Calculations on YLuSi2O7 (C2/m) with DFT (PBE) (remark: without LO-TO splitting) yield a highest zone-center phonon frequency of 1063 cm-1.